Calculated properties

Crystal; Method; Distance from Ti to the nearest Ta [Å]
Ti in place of one Ta atom 1.2 Å below the Si-terminated TaSi2(10-12) surface; rev-vdW-DF2; 3.22